- MgSnBi2 (I-42d): HSE06 computed band gap with spin-orbit coupling 0.00 eV